First-principles data

27R-SiC (space group R3m), interstitial H by r2SCAN with HSE06 band edges → transition level ε(-1/+1) measured from the VBM 1.83 eV, transition level ε(-1/+1) measured down from the CBM 1.09 eV
ordered Ga$_{1.5}$Al$_{0.5}$O$_{3}$ (space group P$\bar{1}$), point defect Vac$_{O}$, site 2i at 0.23 0.33 0.39 by r2SCAN with HSE06 band edges (remark: further charges may be stable) → transition level ε(0/+2) measured from the VBM 2.79 eV, transition level ε(0/+2) measured down from the CBM 1.84 eV
β-Au$_{2}$Al, (100) surface plane, top layer a half-occupied layer of Au, then a half-occupied layer of Au and Au by r²SCAN → work function φ 4.82 eV
B0.969Mo0.031P (space group F-43m), random alloy by r²SCAN → average boron–phosphorus nearest-neighbour (NN) separation 1.97 Å, average molybdenum–phosphorus nearest-neighbour (NN) separation 2.25 Å
zinc-blende BN, interstitial Al diffusion, triply positive by HSE06 (remark: this method missed its lab check) → 3D migration barrier 2.67 eV
Lu2ZrO5 (space group Cmcm), interstitial Lu by r2SCAN with HSE06 band edges → unpaired-spin count for q = +3 0.00, unpaired-spin count for q = +1 0.00, unpaired-spin count for q = 0 1, unpaired-spin count for q = -1 2
ZnIn$_{2}$SnP$_{4}$ (space group I$\bar{4}$2m), point defect Li$_{Zn}$ by HSE06 → transition level ε(-1/0) measured from the VBM 0.03 eV, transition level ε(-1/0) measured down from the CBM 1.42 eV
NaNb$_{3}$O$_{8}$ (space group Ibam), (011) surface plane, top layer O, then O by r²SCAN → scalar surface stress ½ Tr f (positive if tensile) 2.8 N/m
BaZn2Si2O7 (space group Cmcm), Ba on Zn's site by DD-RSH-CAM → transition level ε(+1/+2) measured from the VBM 0.61 eV, transition level ε(+1/+2) measured down from the CBM 7.04 eV, transition level ε(0/+1) measured from the VBM 1.61 eV, transition level ε(0/+1) measured down from the CBM 6.04 eV
B2 RuAl (space group Pm-3m), Al and Ru on each other's sites, charge: 0 by r²SCAN → total energy change on exchanging the positions of two nearby atoms 2.05 eV
Y$_{4}$Zr$_{3}$O$_{12}$ (space group P1), (2$\bar{3}$1) surface plane, top layer 3 O, then Y$_{4}$Zr$_{3}$O$_{9}$ and, on the other side, top layer Y$_{4}$Zr$_{3}$O$_{9}$, then 3 O by r²SCAN → avg. surface energy γ$_{s}$ 1.37 J m-2, mean direction-averaged surface stress (tensile positive) 1.1 N/m
NpP$_{2}$O$_{6}$F$_{2}$ (space group C2/m) by r2SCAN+rVV10 → layer exfoliation energy 18.1 meV Å⁻², exfoliation energy 47 meV/atom, monolayer ionization energy 6.77 eV
HgCd$_{2}$O$_{3}$ (space group R$\bar{3}$m), point defect Li$_{Hg}$ by r2SCAN with HSE06 band edges (remark: further charges may be stable) → unpaired-spin count for q = 0 1, unpaired-spin count for q = -1 0.00
monoclinic ZrO$_{2}$, F$_{O}$–Sc$_{Zr}$ by PBE0 → transition level ε(0/+1) measured from the VBM 0.68 eV
Zn$_{4}$BeS$_{5}$ (space group I$\bar{4}$m2), point defect N$_{S}$, site 4f at 0 0.5 0.04 by HSE06 (remark: further charges may be stable) → transition level ε(-1/+1) measured from the VBM 0.23 eV, transition level ε(-1/+1) measured down from the CBM 3.52 eV
anti-Ruddlesden–Popper Ca$_{4}$As$_{2}$O (space group I4/mmm), (101) surface plane, top layer Ca, then As, from the bulk band edges by HSE06 → ionization potential (IP) 3.24 eV
Sb$_{3}$AsSe$_{6}$ (space group P2$_{1}$/m), (001) surface plane, top layer Se, then Sb and Se by r2SCAN+rVV10 → avg. surface energy γ$_{s}$ 0.22 J m-2, mean direction-averaged surface stress (tensile positive) 0.2 N/m
SrPd$_{2}$Al$_{9}$ (space group I4$_{1}$/amd), (110) surface plane, top layer a half-occupied layer of SrAl, then 2 Al by r²SCAN → scalar surface stress ½ Tr f (positive if tensile) 1.9 N/m
Sr4O(SeO3)Se2 (space group Pm), O vacancy, site 1a at 0.88 0 0.59 by HSE06 → transition level ε(0/+1) measured from the VBM 0.39 eV, transition level ε(0/+1) measured down from the CBM 2.96 eV, transition level ε(-2/0) measured from the VBM 2.18 eV, transition level ε(-2/0) measured down from the CBM 1.17 eV, transition level ε(-4/-2) measured from the VBM 2.29 eV, transition level ε(-4/-2) measured down from the CBM 1.06 eV
monoclinic HfO$_{2}$, In$_{Hf}$–Cu$_{i}$ by r²SCAN (remark: the host may rearrange around In_Hf–Cu_i(-2)) → transition level ε(-2/0) measured from the VBM 4.14 eV
barite-type SrSO$_{4}$, point defect Vac$_{O}$, site 8d at 0.08 0.02 0.81, in the growth that favours it most by r2SCAN with HSE06 band edges → formation energy for E$_{F}$ in the middle of the band gap 0.86 eV
Sr2Si2Se5 (space group P21/c), P on Se's site, site 4e at 0.09 0.08 0.94 by r2SCAN+rVV10 with HSE06 band edges → transition level ε(0/+1) measured from the VBM 0.85 eV, transition level ε(0/+1) measured down from the CBM 2.00 eV, transition level ε(-1/0) measured from the VBM 0.89 eV, transition level ε(-1/0) measured down from the CBM 1.96 eV
LaCo4B4 (space group P42/n), (130) surface, ending in B over CoB by r²SCAN → surface energy per unit area 1.82 J m-2
HgCd$_{2}$S$_{3}$ (space group Cc), point defect F$_{S}$, site 4a at 0.37 0.42 0.12 by HSE06 → transition level ε(0/+1) measured from the VBM 1.51 eV, transition level ε(0/+1) measured down from the CBM 0.01 eV